{"compound": "hydroxylated α-Al2O3(0001) slab carrying 15.3 bridging OH groups per square nanometer of surface", "system": "C atom (in C9H24HfN3; bonded to 3 H and C; one of 3 alike) of the adsorbed product of the step O-H* + Hf(NEtMe)4 → O-Hf(NEtMe)3* + HNEtMe, at a coverage of 0.73/nm²", "method": "r2SCAN on r2SCAN+rVV10 geometries", "remark": "the product may have lower forms", "range (max − min) of C 1s shifts over like atoms in the initial-state approximation [eV]": 0.11}